DFT results

r2SCAN+rVV10 predicts that a freestanding HfO2 membrane with (110) faces and 2 cation layers, derived from the tetragonal P42/nmc polymorph (indices based on a 3.6 × 3.6 × 5.2 Å unit cell, F substituted for 2 O per 26 Å² on each face, 2 F per O removed) (remark: not checked against measurements) has a relative energy of the parent bulk polymorph, referenced to bulk monoclinic P21/c of 127.8 meV per cation. LDA on r2SCAN+rVV10 geometries gives a freestanding ZrO2 membrane with (100) faces and 8 cation layers, derived from the tetragonal P42/nmc polymorph (indexing cell: 3.6 × 3.6 × 5.2 Å, adsorbate: O (as peroxide), coverage per face: 1 O per 37 Å² cell) (remark: not checked against measurements) a relative energy of the parent bulk polymorph, referenced to bulk monoclinic P21/c of 54.7 meV per cation. r2SCAN+rVV10 gives a free-standing (101) film of 8 cation layers cut from polar orthorhombic (Pca21) Hf0.5Zr0.5O2 (polar axis c, Hf and Zr in alternate planes, with 3 × (O replaced by 2 F) on each face per 37 Å² cell) (remark: not checked against measurements) a relative energy of the parent bulk polymorph, referenced to bulk monoclinic P21/c of 38.7 meV per cation, a vacuum level of the positively polarized surface relative to the negatively polarized surface of -0.96 eV and an ionisation potential shift relative to the clean slab (measured from the bulk valence band maximum, averaged over the two faces) of 2.72 eV.